Calculated properties

Compound, Symmetry, Theory, Remark, Enthalpy of mixing ΔH_mix from the R3m end members GeSi3 and GeSn3 [meV per atom]
Ge2Sn5Si, #160, DFT (PBEsol), doubtful: the cell and its end members may not have kept one structure, 39.69